Calculated properties

1. Cs2RbI3Br6 (C2/m): r²SCAN mixing energy relative to CsIBr2 and RbIBr2 in the R-3m structure 0.380 meV per atom